Relaxed structures from a DFT study of interstitial Mg at the perfect basal screw dislocation in AlN (P63mc)

They can include metastable forms and reference structures, such as a clean host or a free molecule. Learned potentials proposed many of the starting structures, and made any amorphous part.

The defect in the dipole's cell (Al288MgN288, charge +1, net moment 1 μB), relaxed in r2SCAN:
577
Lattice="16.2484 -14.9327 1.5532 16.1962 14.9327 -1.5536 0 0 12.4276" pbc="T T T"
N 22.73 7.237 -0.707
Al 10.132 7.765 -0.591
Al 20.925 7.794 -0.489
N 20.937 9.68 -0.468
Al 11.937 10.236 -0.451
N 20.979 4.687 -0.354
Al 11.943 5.286 -0.375
N 11.928 7.184 -0.432
N 17.334 7.175 -0.362
Al 15.538 7.764 -0.354
N 15.54 9.66 -0.364
Al 17.334 10.251 -0.361
N 15.546 4.687 -0.262
Al 17.337 5.278 -0.269
N 17.329 12.147 -0.3
Al 15.536 12.732 -0.278
N 11.924 2.198 -0.146
N 17.318 2.191 -0.062
Al 15.53 2.789 -0.1
Al 23.927 3.083 -0.1
Al 20.913 2.767 -0.007
N 15.547 -0.297 0.145
Al 17.332 0.291 0.143
Al 29.084 2.787 0.11
Al 11.953 0.297 0.171
N 3.776 2.2 0.17
N 25.519 2.153 0.175
N 17.34 -2.793 0.313
Al 15.55 -2.194 0.281
N 20.879 -0.365 0.263
N 22.562 2.038 0.349
N 11.962 -2.784 0.358
Al 20.915 -2.244 0.429
N 10.194 -0.298 0.355
Al 22.634 0.197 0.394
Al 10.174 -2.182 0.497
Al 7.443 2.794 0.514
Al 25.515 5.346 0.535
N 10.169 -5.239 0.601
N 22.743 -2.751 0.648
N 7.441 4.69 0.582
Al 22.755 -4.67 0.652
N 23.737 4.717 0.789
Al 23.656 7.774 0.841
N 26.382 -5.263 0.939
Al 6.538 -4.664 0.912
N 6.524 -2.768 0.947
N 9.214 7.178 0.947
Al 26.398 -2.219 1.042
Al 9.225 5.276 0.96
N 20.033 7.171 1.083
Al 12.841 7.762 1.128
N 12.843 9.655 1.109
Al 20.03 10.253 1.108
N 28.185 -2.802 1.186
Al 4.733 -2.197 1.161
N 26.413 -0.329 1.173
N 9.176 2.196 1.245
N 12.849 4.692 1.206
Al 20.036 5.276 1.201
N 14.635 7.176 1.2
Al 18.234 7.763 1.181
N 18.238 9.659 1.183
Al 14.639 10.243 1.189
Al 6.48 0.329 1.291
N 18.242 4.686 1.294
Al 14.641 5.28 1.273
N 14.636 12.14 1.26
Al 18.231 12.736 1.261
N 4.72 -0.301 1.36
N 31.78 -0.302 1.408
Al 1.124 0.297 1.44
Al 28.19 0.276 1.353
Al 12.835 2.797 1.393
N 14.619 2.197 1.466
N 19.937 2.159 1.531
Al 18.188 2.782 1.489
N 14.665 -12.745 1.628
N 28.178 2.179 1.644
Al 18.246 -12.138 1.677
N 12.864 -0.296 1.74
N 18.211 -0.32 1.729
Al 14.642 0.296 1.679
N 18.257 -10.239 1.824
Al 14.672 -9.654 1.82
N 14.652 -2.789 1.848
Al 19.991 0.267 1.781
Al 4.684 2.808 1.767
Al 26.422 2.796 1.775
N 12.876 -10.25 1.863
Al 20.048 -9.642 1.922
N 14.657 -7.761 1.899
Al 18.247 -7.174 1.929
N 18.243 -5.283 1.93
Al 14.656 -4.682 1.915
Al 12.863 -2.189 1.887
Al 18.229 -2.214 1.869
Al 9.219 0.283 1.9
N 6.436 2.18 1.931
N 20.046 -7.747 2.021
Al 12.869 -7.161 1.961
N 12.862 -5.272 1.986
Al 20.037 -4.71 2.015
N 20.017 -2.826 1.974
Mg 23.756 1.927 2.009
N 26.389 4.678 2.041
N 9.268 -7.718 2.122
N 9.236 -2.769 2.094
N 23.699 -0.249 2.123
Al 6.505 5.271 2.125
Al 23.667 -7.169 2.246
N 23.672 -5.26 2.227
Al 9.251 -4.664 2.176
Al 23.666 -2.188 2.225
N 7.458 -5.263 2.441
N 22.747 7.11 2.405
Al 25.466 -4.684 2.479
Al 7.454 -2.18 2.489
Al 22.749 5.186 2.477
Al 10.133 7.76 2.516
N 25.456 -2.77 2.567
N 10.157 4.69 2.561
Al 20.95 7.745 2.615
N 20.949 9.647 2.637
N 3.825 -2.786 2.716
N 7.498 -0.289 2.701
N 20.952 4.648 2.749
Al 11.944 5.285 2.732
N 11.93 7.182 2.675
N 17.331 7.175 2.743
N 15.539 9.658 2.742
Al 11.94 10.23 2.657
Al 17.334 10.247 2.744
Al 29.092 -2.211 2.765
Al 25.529 0.167 2.78
Al 10.151 2.803 2.787
N 15.537 4.688 2.844
Al 17.329 5.28 2.835
Al 15.536 7.763 2.752
N 17.33 12.143 2.806
Al 15.539 12.73 2.828
N 29.091 -0.312 2.9
N 2.029 -0.299 2.968
Al 3.81 0.31 2.96
Al 30.88 0.284 2.978
N 11.923 2.198 2.96
Al 15.506 2.79 3.01
N 17.279 2.187 3.053
Al 20.837 2.74 3.062
N 17.348 -12.739 3.205
Al 15.564 -12.148 3.203
Al 29.08 2.781 3.219
N 15.532 -0.303 3.255
Al 11.952 0.296 3.277
Al 17.313 0.288 3.254
N 25.412 2.117 3.254
N 3.777 2.199 3.277
N 15.565 -10.251 3.358
Al 17.357 -9.654 3.386
N 17.334 -2.799 3.427
Al 15.544 -2.198 3.391
N 20.864 -0.392 3.384
N 22.445 1.99 3.379
N 20.957 -10.226 3.475
Al 11.987 -9.647 3.452
N 11.96 -7.755 3.519
N 17.348 -7.761 3.473
Al 15.557 -7.169 3.456
N 15.551 -5.277 3.469
Al 11.962 -4.679 3.548
Al 17.344 -4.691 3.477
N 11.959 -2.791 3.464
Al 20.906 -2.26 3.54
N 10.193 -0.3 3.46
Al 20.957 -7.172 3.596
N 20.959 -5.272 3.589
Al 10.173 -2.184 3.604
Al 22.622 0.174 3.648
Al 7.444 2.794 3.621
Al 10.172 -7.151 3.678
N 10.165 -5.262 3.713
N 7.441 4.69 3.69
Al 25.448 5.262 3.658
N 22.752 -7.76 3.773
Al 22.751 -4.682 3.76
N 22.733 -2.772 3.756
Al 23.646 7.752 3.935
N 26.384 -5.269 4.045
Al 6.538 -4.667 4.018
N 6.524 -2.773 4.053
N 23.672 4.628 4.071
Al 9.226 5.274 4.067
N 9.215 7.176 4.055
Al 26.404 -2.238 4.175
N 20.031 7.165 4.188
Al 12.84 7.761 4.237
N 12.843 9.655 4.219
Al 20.032 10.246 4.206
N 28.191 -2.809 4.295
Al 4.734 -2.196 4.267
N 26.432 -0.348 4.325
N 12.847 4.692 4.314
Al 20.024 5.271 4.299
N 14.635 7.177 4.307
Al 18.233 7.761 4.285
N 18.238 9.657 4.289
Al 14.639 10.242 4.296
Al 6.481 0.33 4.398
N 9.177 2.195 4.352
N 18.227 4.689 4.398
Al 14.638 5.281 4.381
N 14.639 12.138 4.367
Al 18.232 12.734 4.367
N 4.721 -0.301 4.466
N 31.785 -0.305 4.514
Al 1.127 0.295 4.546
Al 28.197 0.27 4.474
Al 12.829 2.797 4.503
Al 23.557 2.755 4.529
N 14.611 2.197 4.582
N 19.897 2.169 4.634
Al 18.158 2.788 4.592
N 14.663 -12.748 4.737
N 28.151 2.175 4.744
Al 18.248 -12.138 4.783
N 12.859 -0.298 4.848
N 18.201 -0.32 4.839
Al 14.636 0.295 4.79
Al 26.379 2.782 4.831
N 18.259 -10.24 4.931
Al 14.673 -9.655 4.928
Al 19.975 0.28 4.88
Al 4.684 2.808 4.874
N 12.881 -10.256 4.973
Al 20.049 -9.643 5.03
N 14.657 -7.761 5.007
Al 18.249 -7.171 5.037
N 18.245 -5.28 5.04
Al 14.655 -4.682 5.023
N 14.649 -2.79 4.958
Al 12.859 -2.191 4.993
Al 18.228 -2.212 4.979
Al 9.22 0.283 5.005
N 6.436 2.18 5.038
N 20.046 -7.75 5.13
Al 12.868 -7.162 5.068
N 12.862 -5.274 5.092
Al 20.039 -4.703 5.132
N 20.019 -2.815 5.101
N 26.393 4.665 5.142
N 9.245 -7.772 5.234
N 9.235 -2.772 5.199
N 23.702 -0.337 5.209
Al 6.506 5.27 5.233
N 23.671 -5.268 5.334
Al 9.247 -4.668 5.278
Al 23.671 -2.229 5.34
Al 23.667 -7.174 5.354
N 7.456 -5.278 5.539
N 22.729 7.174 5.523
Al 25.47 -4.701 5.591
Al 7.454 -2.179 5.594
Al 22.713 5.291 5.612
Al 10.135 7.757 5.626
N 25.46 -2.802 5.68
N 10.157 4.689 5.669
Al 20.93 7.767 5.723
N 20.942 9.662 5.745
N 3.826 -2.791 5.817
N 7.499 -0.288 5.806
Al 25.436 0.248 5.846
Al 11.944 5.284 5.841
N 11.932 7.18 5.784
Al 11.937 10.237 5.764
Al 17.333 10.249 5.85
Al 29.098 -2.211 5.873
Al 10.15 2.803 5.896
N 20.934 4.688 5.862
Al 17.326 5.284 5.943
N 17.33 7.178 5.851
Al 15.535 7.765 5.859
N 15.539 9.66 5.85
N 17.33 12.145 5.913
Al 15.539 12.732 5.935
N 29.109 -0.313 6.005
N 15.536 4.689 5.953
N 2.03 -0.3 6.075
Al 3.81 0.31 6.067
Al 30.889 0.287 6.083
N 22.578 2.131 6.084
N 11.923 2.198 6.071
Al 15.506 2.792 6.123
Al 20.845 2.78 6.108
N 17.28 2.191 6.172
N 17.352 -12.741 6.31
Al 15.57 -12.146 6.306
N 25.357 2.203 6.346
Al 29.088 2.792 6.304
N 15.533 -0.3 6.365
Al 11.951 0.297 6.385
Al 17.314 0.293 6.364
N 3.777 2.2 6.384
N 15.57 -10.25 6.463
Al 17.36 -9.651 6.492
Al 11.98 -9.647 6.548
N 17.334 -2.793 6.539
Al 15.544 -2.196 6.498
N 20.92 -0.324 6.478
N 20.958 -10.227 6.583
N 11.955 -7.754 6.623
N 17.351 -7.758 6.581
Al 15.559 -7.166 6.562
N 15.553 -5.274 6.576
Al 17.346 -4.686 6.586
N 11.957 -2.79 6.572
Al 20.934 -2.219 6.646
N 10.192 -0.298 6.566
Al 22.684 0.289 6.631
Al 20.956 -7.173 6.705
N 20.959 -5.276 6.698
Al 11.96 -4.678 6.651
Al 10.173 -2.181 6.708
Al 7.443 2.794 6.729
Al 25.461 5.303 6.739
Al 10.164 -7.155 6.768
N 10.163 -5.263 6.811
N 7.441 4.689 6.797
N 22.752 -7.762 6.882
Al 22.751 -4.689 6.871
N 22.734 -2.788 6.87
Al 23.651 7.801 7.036
Al 6.536 -4.666 7.117
N 23.681 4.695 7.144
N 26.388 -5.277 7.156
N 6.524 -2.77 7.155
Al 9.226 5.273 7.176
N 9.216 7.173 7.164
Al 26.399 -2.206 7.26
Al 23.682 2.802 7.289
N 20.023 7.184 7.299
Al 12.84 7.764 7.344
N 12.842 9.659 7.325
Al 20.026 10.258 7.314
N 28.185 -2.798 7.399
Al 4.733 -2.197 7.37
N 26.424 -0.304 7.373
N 12.849 4.691 7.423
Al 20.011 5.292 7.41
N 14.635 7.178 7.416
Al 18.226 7.77 7.394
N 18.234 9.664 7.397
Al 14.638 10.246 7.403
Al 6.481 0.33 7.505
N 9.176 2.196 7.46
N 18.23 4.69 7.506
Al 14.641 5.281 7.491
N 14.635 12.143 7.474
Al 18.229 12.738 7.473
N 4.721 -0.301 7.572
N 31.786 -0.302 7.622
Al 28.199 0.28 7.56
Al 12.834 2.797 7.614
Al 1.127 0.297 7.653
N 14.618 2.199 7.696
N 19.969 2.195 7.713
Al 18.195 2.79 7.691
N 14.668 -12.745 7.835
N 28.186 2.186 7.829
Al 18.248 -12.138 7.89
N 18.231 -0.303 7.94
Al 14.639 0.298 7.899
Al 26.448 2.83 7.89
N 18.259 -10.24 8.038
Al 14.677 -9.65 8.03
N 12.861 -0.296 7.955
Al 20.011 0.301 7.982
Al 4.684 2.808 7.982
N 12.886 -10.247 8.069
Al 20.049 -9.644 8.137
N 14.658 -7.757 8.112
Al 18.252 -7.166 8.144
N 18.251 -5.272 8.146
Al 14.657 -4.679 8.128
N 14.65 -2.786 8.065
Al 12.86 -2.189 8.099
Al 18.239 -2.201 8.083
Al 9.22 0.283 8.113
N 6.435 2.18 8.145
N 20.046 -7.752 8.237
Al 12.87 -7.156 8.167
N 12.863 -5.268 8.196
Al 20.046 -4.686 8.234
N 20.034 -2.789 8.2
N 26.407 4.707 8.227
N 9.246 -7.739 8.336
N 9.239 -2.761 8.302
N 23.724 -0.293 8.266
Al 6.506 5.272 8.341
N 23.678 -5.269 8.442
Al 9.253 -4.654 8.378
Al 23.673 -2.197 8.426
Al 23.67 -7.174 8.462
N 7.461 -5.244 8.644
N 22.724 7.232 8.609
Al 25.471 -4.685 8.691
Al 7.454 -2.179 8.699
Al 22.705 5.36 8.656
Al 10.133 7.762 8.731
N 25.463 -2.779 8.773
N 10.158 4.689 8.776
Al 20.923 7.792 8.83
N 3.824 -2.782 8.924
N 7.499 -0.287 8.913
Al 25.474 0.269 8.911
Al 11.944 5.285 8.948
N 11.93 7.182 8.89
N 20.936 9.681 8.854
Al 11.935 10.242 8.869
Al 29.093 -2.205 8.977
N 22.655 2.176 8.992
Al 10.151 2.803 9.004
N 20.948 4.719 8.963
N 17.332 7.177 8.961
Al 15.536 7.765 8.967
N 15.538 9.661 8.957
Al 17.332 10.253 8.958
N 17.328 12.148 9.02
Al 15.536 12.734 9.042
N 29.097 -0.304 9.107
N 15.545 4.688 9.062
Al 17.335 5.281 9.055
N 2.028 -0.297 9.183
Al 3.81 0.311 9.174
Al 30.884 0.289 9.189
N 11.923 2.198 9.178
Al 15.531 2.79 9.23
Al 20.91 2.818 9.196
N 17.322 2.196 9.277
N 17.35 -12.739 9.416
Al 15.567 -12.145 9.411
N 25.518 2.202 9.385
Al 29.088 2.792 9.414
N 15.547 -0.295 9.468
Al 11.952 0.298 9.493
Al 17.331 0.297 9.466
N 3.776 2.201 9.491
N 15.568 -10.247 9.569
Al 11.998 -9.629 9.646
Al 17.359 -9.65 9.598
N 17.34 -2.787 9.64
Al 15.549 -2.192 9.603
N 20.956 -0.294 9.578
N 20.958 -10.227 9.69
N 17.35 -7.756 9.685
N 11.964 -7.739 9.727
Al 15.559 -7.164 9.668
N 15.554 -5.271 9.682
Al 17.348 -4.682 9.691
N 11.961 -2.784 9.679
Al 20.949 -2.201 9.748
N 10.193 -0.296 9.675
Al 22.725 0.343 9.692
Al 20.958 -7.171 9.808
N 20.964 -5.274 9.797
Al 11.966 -4.67 9.758
Al 10.175 -2.179 9.815
Al 7.443 2.794 9.836
Al 25.517 5.378 9.829
Al 10.178 -7.125 9.863
N 10.168 -5.242 9.913
Al 23.922 3.009 9.909
N 7.441 4.69 9.904
N 22.753 -7.76 9.989
Al 22.754 -4.68 9.97
N 22.744 -2.776 9.963
N 23.71 4.85 10.144
Al 23.658 7.807 10.139
Al 6.535 -4.656 10.227
N 26.385 -5.268 10.26
N 6.523 -2.763 10.264
Al 9.225 5.276 10.281
N 9.214 7.178 10.269
Al 26.395 -2.198 10.36
N 20.03 7.185 10.409
Al 12.84 7.765 10.449
N 12.842 9.659 10.43
Al 20.025 10.265 10.424
N 28.181 -2.792 10.506
Al 4.732 -2.193 10.478
N 26.409 -0.293 10.481
N 12.851 4.692 10.529
Al 20.03 5.289 10.525
N 14.635 7.177 10.522
Al 18.23 7.77 10.502
N 18.235 9.664 10.504
Al 14.638 10.246 10.51
Al 6.48 0.33 10.612
N 9.175 2.196 10.567
N 18.25 4.685 10.617
Al 14.643 5.28 10.597
N 14.635 12.142 10.581
Al 18.228 12.74 10.582
N 4.72 -0.298 10.68
N 31.781 -0.3 10.728
Al 28.193 0.28 10.67
Al 12.838 2.797 10.717
Al 1.124 0.298 10.76
N 14.623 2.198 10.794
N 20.058 2.197 10.831
Al 18.245 2.784 10.804
N 14.667 -12.743 10.943
Al 18.246 -12.137 10.997
N 18.242 -0.3 11.04
Al 14.644 0.299 11.002
N 28.191 2.183 10.95
Al 26.445 2.794 11.039
N 18.258 -10.239 11.144
Al 14.676 -9.65 11.138
N 12.866 -0.294 11.061
Al 20.025 0.294 11.086
Al 4.683 2.808 11.088
N 12.882 -10.245 11.175
Al 20.049 -9.642 11.243
N 14.658 -7.757 11.219
Al 18.25 -7.169 11.249
Al 14.658 -4.678 11.235
N 14.652 -2.785 11.169
Al 12.863 -2.186 11.207
Al 18.243 -2.202 11.185
Al 9.219 0.282 11.222
N 20.047 -7.748 11.343
Al 12.871 -7.154 11.278
N 12.863 -5.266 11.306
N 18.25 -5.276 11.251
Al 20.045 -4.695 11.33
N 20.033 -2.804 11.286
N 6.435 2.18 11.252
N 26.39 4.687 11.334
N 9.272 -7.69 11.439
N 9.239 -2.76 11.411
N 23.692 -0.273 11.377
Al 6.505 5.272 11.446
N 23.674 -5.259 11.549
Al 9.255 -4.653 11.488
Al 23.668 -2.192 11.519
Al 23.668 -7.168 11.568
N 7.462 -5.238 11.753
Al 25.468 -4.681 11.795
Al 7.454 -2.179 11.809
Al 22.713 5.383 11.759
N 25.456 -2.771 11.876
N 10.157 4.69 11.882
N 3.823 -2.777 12.033
N 7.498 -0.287 12.022
Al 25.456 0.249 12.038
Al 29.092 -2.207 12.085
Al 10.151 2.803 12.108
N 29.093 -0.307 12.216
N 2.026 -0.296 12.29
Al 3.809 0.31 12.281
Al 30.881 0.288 12.297
N 17.348 -12.737 12.524
Al 15.564 -12.146 12.521
N 15.565 -10.249 12.678
Al 17.357 -9.652 12.705
N 20.957 -10.226 12.797
Al 11.995 -9.641 12.76
N 17.349 -7.759 12.791
N 11.962 -7.749 12.837
Al 15.558 -7.166 12.776
N 15.553 -5.274 12.789
Al 17.347 -4.687 12.795
Al 20.959 -7.169 12.914
N 20.965 -5.268 12.903
Al 11.967 -4.669 12.868
Al 10.183 -7.118 12.986
N 22.753 -7.759 13.094
